Calculated properties

Sn3Te4 (R-3m) | DFT-LDA (remark: without LO-TO splitting) | highest-frequency Γ mode without LO–TO splitting 164 cm⁻¹
CsRbK2OI2 (I4mm) | rSCAN | average electron effective mass 0.36 m_e
FeCo3Pd2 (P2/m) | DFT (PBEsol) | cell volume per atom 12.1 Å³ per atom
Sr3SSe2 (P-3m1) | DFT (PBEsol) | average electron effective mass 0.38 m_e